{"formula": "Zr₄VCr₃Ge₄", "sg": "#12", "xc": "r2SCAN+rVV10", "remark": "doubtful: the cell and its end members may not have kept one structure", "ZrVGe–ZrCrGe mixing energy (I4/mmm endmembers as reference) [meV per atom]": -42.69}